DFT results

Crystal & Symmetry & System & Functional & Remark & Result \\
\hline
OH-terminated α-cristobalite SiO$_2$(101) with 4.9 single Si-OH groups per nm² & - & band of the bend of OH bonded to Al and Si (one mode per cell) at the reacting site after the step O-SiMe3* + AlCl3 → O-AlCl2* + SiMe3Cl (earlier: SiMe3(NMe2) binds at O-H and loses NMe2 as HNMe2), 1.6 nm² surface cell & rev-vdW-DF2 & such values missed their lab check in r2SCAN+rVV10; the product may have lower forms & harm. freq. 1272 1/cm \\
hafnium zirconate & Pc, No. 7 & defect pair of La substituting for Hf and C substituting for O, polar orthorhombic phase, Hf and Zr in alternate (001) planes, charge +1, at a 4-fold site of O, C1 symmetry, local vibrational mode: the only one & DFT (r2SCAN) & its lab check passed, but had no case like this & harm. freq. 882 1/cm; ω$_{harm}$ (¹²C → ¹³C at the defect's C) 859 1/cm \\
bare monoclinic HfO2(-111) & - & band of the antisymmetric deformation of CH3 bonded to Si (mixed with the umbrella of CH3 bonded to N; 4 modes per cell) at the reacting site after the step SiMe2(NMe2)2 → SiMe2(NMe2)* + NMe2*, 1.3 nm² cell & DFT (PBEsol) & such values missed their lab check in r2SCAN+rVV10; the product may have lower forms & mean harmonic wavenumber weighted by IR intensity 1379 1/cm \\
(0001)-oriented β-Si$_3$N$_4$ with 6.0 NH$_2$ and 6.0 NH surface species per nm² & - & band of the N-H stretch of weakly hydrogen-bonded NH bonded to two Si (one mode per cell) at the reacting site before the step N-H* + N-HfCl3* → (N)2HfCl2* + HCl (earlier: HfCl4 binds at N-H and loses Cl as HCl), 1.5 nm² surface cell & rev-vdW-DF2 & such values missed their lab check in r2SCAN+rVV10 & harm. freq. 3389 1/cm \\
pristine Ru(0001) slab & - & band of the antisymmetric C-H stretch of CH2 bonded to C and three Ru (one mode per cell) at the reacting site before the step ZnEt* → Zn* + Et* (earlier: ZnEt2 dissociates at its bond to Et), 1.0 nm² surface cell & rev-vdW-DF2 & such values missed their lab check in r2SCAN+rVV10 & harm. freq. 2323 1/cm \\
bare Mo(110) & - & band of the bend of SiH bonded to four Mo (the lower in wavenumber of 2 such; one mode per cell) at the reacting site after the step SiH2Cl* → SiH2* + Cl* (earlier: SiH2Cl2 dissociates at its bond to Cl), 1.1 nm² cell & r²SCAN+rVV10 & such values missed their lab check in r2SCAN+rVV10; the product may have lower forms & harm. freq. 461 1/cm; harmonic frequency with H replaced by D 334 1/cm \\
monoclinic indium gallium zinc oxide & P2/m, No. 10 & defect pair of a native O interstitial and Al substituting for Ga, Ga and Zn ordered in rows, charge -2, C1 symmetry, further mode above the host's phonon bands: the 4th highest of 4, largest on an O with 2 Ga and 2 Zn as neighbours & DFT (r2SCAN) & the structure may be metastable in r2SCAN & harm. freq. 728 1/cm \\
hexagonal La2O3 & P-3m1 & N on O's site next to N on O's site, charge +3, at a 4-fold site of O, C2h symmetry, local vibrational mode: the only one, mainly a stretch of N-N & DFT (r2SCAN) & its lab check passed, but had no case like this & harm. freq. 1884 1/cm; harmonic wavenumber ν̃ with both of the defect's nitrogen-14 atoms replaced by nitrogen-15 1821 1/cm \\
H/Si(001)-(2×1) (fully covered apart from the reacting sites) & - & band of the Si-Si stretch of SiH3 bonded to Si (mixed with the motion of the slab's own bonds; one mode per cell) at the reacting site after the step Si2H6(g) → SiH3* + SiH3* (at the two atoms of one dimer (bare Si and bare C)), 2.4 nm² surface cell & DFT (PBEsol) & the product may have lower forms; less sure, as it couples to atoms that were held & harm. freq. 438 1/cm \\
4H-SiC & P63mc & P on Si's site next to S on C's site, 4H polytype, charge +1, Cs symmetry, local vibrational mode: the 2nd highest of 3, mostly of atoms other than the defect's P, in a phonon gap & HSE06 at r²SCAN's lattice & its lab check passed, but had no case like this & harm. freq. 695 1/cm \\